First-principles data

| compound | symmetry | case | experiment | theory | remark | surface energy [J m⁻²] |
|---|---|---|---|---|---|---|
| cubic niobium monocarbide | - | (001) facet, thickness t = 4.5 Å | NbC (Fm-3m): mean surface energy = 2.35 J/m² | r²SCAN | - | 1.65 |
| ordered Mg0.8Zn0.2O | Immm, #71 | (010) facet, thickness t = 4.2 Å | - | rigid-ion Morse (force field) | - | 1.07 |
| SnPb | Pmma, #51 | (100) facet, thickness t = 11.9 Å | - | WC | doubtful: it includes the strain energy of another functional's geometry | 0.54 |
| In2NP | Pmc21 | (110) surface, 6.6 Å film | - | GGA-PBEsol | - | 0.68 |